{"compound": "orthorhombic CoLaO3", "space_group": "Pnma, orthorhombic", "experiment": "CoLaO3 (R-3c): density = 7280 kg/m³ (298 K, theoretical density from lattice constants)", "method": "r2SCAN meta-GGA", "unit-cell edge length a [Å]": 5.355, "cell length b [Å]": 7.599, "cell parameter along the c axis [Å]": 5.422, "mass density [g/cm3]": 7.401, "average distance from each atom to its closest neighbor [Å]": 2.022, "smallest interatomic separation [Å]": 1.928}
{"compound": "wolframite-type TaInO4", "system": "Tl dopant on an In site (Tl_In), doped with 25% thallium", "method": "GW (G₀W₀@PBEsol)", "calculated widest DOS gap near the Fermi level EF [eV]": 4.355, "calculated E_gap (HOMO-LUMO) [eV]": 4.355}
{"compound": "triclinic Zn3Mg2S2O3", "space_group": "P1, triclinic", "method": "HSE06 hybrid DFT", "θD from elastic constants [K]": 411.8}
{"compound": "monoclinic Mo4S2Te5Se", "space_group": "Pm, monoclinic", "method": "rVV10", "calculated band-gap energy [eV]": 0.57}
{"compound": "trigonal MnBa3Sb2O6", "space_group": "P-3m1, trigonal", "method": "HSE06 hybrid DFT", "remark": "doubtful: it includes the strain energy of another functional's geometry", "ΔHf [eV atom⁻¹]": -1.97}
{"compound": "trigonal Ru2Ba3LiO9", "space_group": "P-3m1, trigonal", "system": "neutral O monovacancy (V_O) (next to 2 Ru), 30-atom cell, chemical potentials of the pure elements", "method": "r2SCAN meta-GGA", "E_f [eV]": 2.95}
{"compound": "monoclinic MoTaS3Te", "space_group": "P2/m, monoclinic", "system": "sheet, 1L", "method": "r2SCAN+rVV10", "cleavage energy Ecl [J m-2]": 0.41}
{"compound": "orthorhombic Hg3Pd6Mg3La2Sr", "space_group": "F222, orthorhombic", "method": "HSE06 hybrid DFT", "remark": "doubtful: it includes the strain energy of another functional's geometry", "mixing energy relative to SrMgPd2Hg and LaMgPd2Hg in the I-4m2 structure [meV atom⁻¹]": 6.469}
{"compound": "Mg4HgSeTe4", "space_group": "I-4", "method": "r2SCAN meta-GGA", "compression modulus [GPa]": 40}
{"compound": "Sc4FeCo3", "space_group": "I4/mmm", "system": "(100) surface, 8.7 Å film", "method": "r2SCAN meta-GGA", "vacuum work function [eV]": 4.02}
{"compound": "cubic Co7Ti4Ge6", "space_group": "Im-3m, cubic", "system": "Sc dopant on a Ti site (Sc_Ti), 1 out of 8", "method": "DFT (PBEsol)", "near-Fermi-level density of states (DOS, window half-width ≈ 0.4 eV) [states/eV per atom]": 0.672}
{"compound": "LiMoOsAl", "space_group": "F-43m", "system": "(110) surface, 8.5 Å film", "method": "r2SCAN meta-GGA", "near-Fermi-level density of states (DOS, window half-width ≈ 0.2 eV) [states/eV per atom]": 0.650}
{"compound": "monoclinic Ga2In3Mg4", "space_group": "C2/m, monoclinic", "system": "neutral In monovacancy (V_In) (next to 3 Ga, 2 In and 7 Mg), supercell of 36 atoms", "method": "HSEsol", "near-Fermi-level density of states (DOS, window half-width ≈ 0.4 eV) [states/eV per atom]": 0.343}
{"compound": "orthorhombic Ni2Pd4Ge2Si", "space_group": "Amm2, orthorhombic", "system": "(010) face, 21.7 Å slab", "method": "r2SCAN meta-GGA", "vacuum work function [eV]": 4.64}
{"compound": "VInO4-I", "system": "Cd dopant on an In site (Cd_In) (site 1 of 2), 1 out of 4", "method": "revTPSS", "net μ_spin per cell [μB]": 1.001, "largest single-site spin moment (m_max) [μB]": 0.340}
{"compound": "triclinic Y6Sb2As3Te", "space_group": "P-1, triclinic", "system": "W dopant on a Sb site (W_Sb), 1 out of 6", "method": "DFT (PBEsol)", "near-Fermi-level density of states (DOS, window half-width ≈ 0.4 eV) [states/eV per atom]": 0.334}
{"compound": "monoclinic Pt5B2", "space_group": "C2/c, monoclinic", "system": "(001) face, 11.4 Å slab", "method": "DFT (PBEsol)", "E_surf [J m-2]": 1.87}
{"compound": "orthorhombic TaScN2O", "space_group": "Ima2, orthorhombic", "method": "DFT (PBEsol)", "calculated band-gap energy [eV]": 0.95}
{"compound": "orthorhombic Pd8Nb3Ta", "space_group": "Immm, orthorhombic", "method": "PET-OMAD-S (machine-learned potential)", "highest Gamma-point phonon wavenumber of the calculated cell [cm⁻¹]": 215.2}
{"compound": "YScPd4Sn2", "space_group": "R-3m", "system": "Sb substituting for Sn, 1 in 8", "method": "HSE06 hybrid DFT", "near-Fermi-level density of states (DOS, window half-width ≈ 0.4 eV) [states/eV per atom]": 0.360}
{"compound": "monoclinic Ir2Ca3B", "space_group": "C2/c, monoclinic", "method": "MACE-MPA-0 (machine-learned potential)", "remark": "doubtful: the cell is unstable against strain in DFT", "G_Hill [GPa]": 17.03, "E_Hill [GPa]": 47.23, "Hill-averaged Poisson ratio": 0.387, "longitudinal wave velocity of the polycrystalline aggregate [km s⁻¹]": 3.777, "aggregate shear-wave velocity VS [km s⁻¹]": 1.623, "θD from elastic constants [K]": 194.7}
{"compound": "rhombohedral Ga2S2Te", "space_group": "R-3m, rhombohedral", "method": "rVV10", "ΔHf [eV atom⁻¹]": -0.43}
{"compound": "tetragonal NiFeZrSi2", "space_group": "I-4m2, tetragonal", "system": "neutral Fe monovacancy (V_Fe), supercell of 25 atoms", "method": "DFT (PBEsol)", "near-Fermi-level density of states (DOS, window half-width ≈ 0.4 eV) [states/eV per atom]": 0.601}
{"compound": "Ga2Al2PSb3", "space_group": "Cm", "method": "DFT (PBEsol)", "volume per atom [A^3/atom]": 26.5}
{"compound": "MgAg3Ga3", "space_group": "R-3", "method": "DFT (PBEsol)", "near-Fermi-level density of states (DOS, window half-width ≈ 0.4 eV) [states/eV per atom]": 0.241}
{"compound": "rhombohedral RhSrF6", "space_group": "R-3m, rhombohedral", "system": "(11-20) face, 10.8 Å slab", "method": "DFT (PBEsol)", "net spin moment [μ_B/atom]": 0.12}
{"compound": "tetragonal Al4GaFe5", "space_group": "P4/mmm, tetragonal", "method": "HSE06 hybrid DFT", "remark": "doubtful", "net spin moment [μ_B/atom]": 0.75}
{"compound": "cubic RhKCs2Cl6", "space_group": "Fm-3m, cubic", "method": "r2SCAN+SOC", "remark": "doubtful: it includes the strain energy of another functional's geometry", "ΔHf [eV atom⁻¹]": -1.76}
{"compound": "triclinic RuY7O12", "space_group": "P1, triclinic", "system": "near pair", "method": "DFT (PBEsol)", "net μ_spin per cell [μB]": 2, "largest single-site spin moment (m_max) [μB]": 0.707}
{"compound": "monoclinic Mo4W5", "space_group": "C2/m, monoclinic", "system": "(100) face, 4.7 Å slab", "method": "HSE06 hybrid DFT", "calculated band-gap energy [eV]": 0.00}
{"compound": "B1 ScS", "system": "W dopant on a Sc site (W_Sc), 1 out of 16", "method": "DFT (PBEsol)", "near-Fermi-level density of states (DOS, window half-width ≈ 0.4 eV) [states/eV per atom]": 0.526}
{"compound": "double perovskite La2MgGeO6", "system": "Bi dopant on a Ge site (Bi_Ge), 1 out of 7", "method": "DFT-LDA", "net μ_spin per cell [μB]": 0.999, "largest single-site spin moment (m_max) [μB]": 0.208}